At the GGA-PBEsol level, W randomly substituted for Al in ruthenium monoaluminide (Pm$\bar{3}$m) (6.1 defects per 100 lattice sites, i.e. 12% of the Al sublattice) shows an rms displacement u$_{rms}$ of atoms from their lattice sites of 0.03 Å and a peak principal strain w.r.t. the perfect crystal of equal volume, any cell, error up to 2 percentage points of 0.2 %.